Calculated properties

Within PBEsol, AlZnCuPd (space group No. 216) is found to have a lowest q = 0 optical phonon frequency ν_opt (minus sign if imaginary) of 131.1 cm^-1.
Neutral Nb on the Si site in Ni2NbSi2 (space group No. 139) (25-atom cell) was studied in PBEsol, where its density of states N(E) averaged over approximately EF ± 0.4 eV equals 0.529 states/eV per atom.
Within PBEsol, Bi2ScSe4Cl (space group No. 12) is found to have a direction-averaged hole mass mh (harmonic mean) of 0.484 m₀.
AgLaO2 (space group R-3m) was studied in r2SCAN, where its cell volume per atom equals 19.4 Å3/atom.
A neutral missing Pt atom (site 3 of 4) in Pt9MnLa2 (space group No. 123) (24-atom cell) was studied in PBEsol, where its average displacement of first-nearest-neighbor atoms away from the defect site equals 0.005 Å and its maximum host-atom displacement Δr_max equals 0.056 Å.
Within MS-PBEl, an isolated sheet of SnZrSe4 (space group No. 36) (3 layers) is found to have an EA of 4.08 eV.
The (010) surface of Zr2CoGa (space group P21/m) (5.6 Å film) was studied in r2SCAN, where its nearest-neighbor distance averaged over all atoms equals 2.513 Å, its film thickness (nucleus to nucleus) equals 4.153 Å and its shortest interatomic distance equals 2.423 Å.
YLaBC2(100) (space group No. 107) (7.5 Å film) was studied in HSE12, where its calculated lowest direct bandgap equals 0.285 eV.